DFT results

Hf2TeS6 (space group C2/m) by HSE06 + SOC => thermopower S (undoped, best-conducting direction, 900 K) -593 μV/K, undoped Seebeck coefficient along the second-best conducting direction at 900 K 67 μV/K, S (undoped, third-best conducting axis, 900 K) 501 μV/K
Na2AuSb (space group Cmcm) by r2SCAN + SOC (remark: The undoped crystal's own electrons and holes change the coefficient by 10 μV/K or more up to 10¹⁹ per cm³ at 600 K and up to 10¹⁹ at 900 K, and the second set's often at heavier doping and lower temperature too. Those values, of which some even have their sign reversed, hang on the gap, and on giving electrons and holes the same relaxation time. r2SCAN usually makes a gap too narrow. HSE06 gives these bands a gap of 0.53 eV) => undoped c-axis Seebeck coefficient at room temperature 46 μV/K, undoped c-axis Seebeck coefficient at 600 K -1 μV/K, undoped c-axis Seebeck coefficient at 900 K -38 μV/K
ZrGeTe4 (space group Cmc21) by r2SCAN + SOC (remark: The undoped crystal's own electrons and holes change the coefficient by 10 μV/K or more up to 10¹⁹ per cm³ at 600 K and up to 10¹⁹ at 900 K, and the second set's often at heavier doping and lower temperature too. Those values, of which some even have their sign reversed, hang on the gap, and on giving electrons and holes the same relaxation time. r2SCAN usually makes a gap too narrow. HSE06 gives these bands a gap of 0.62 eV) => intrinsic a-axis thermopower at room temperature -190 μV/K, intrinsic a-axis thermopower at 600 K -116 μV/K, intrinsic a-axis thermopower at 900 K -43 μV/K, undoped thermopower at room temperature with ∇T along b -186 μV/K, undoped thermopower at 600 K with ∇T along b -100 μV/K, undoped thermopower at 900 K with ∇T along b -69 μV/K
BiRe2O6 (space group C2/c) by r2SCAN + SOC (remark: The undoped crystal's own electrons and holes change the coefficient by 10 μV/K or more up to 10²¹ per cm³ at 300 K, up to 10²¹ at 600 K and up to 10²¹ at 900 K, and the second set's often at heavier doping and lower temperature too. Those values, of which some even have their sign reversed, hang on the overlap, and on giving electrons and holes the same relaxation time. r2SCAN can close a real gap. HSE06 gives these bands no gap) => S_undoped(300 K) -11 μV/K, S_undoped(600 K) -14 μV/K, S_undoped(900 K) -11 μV/K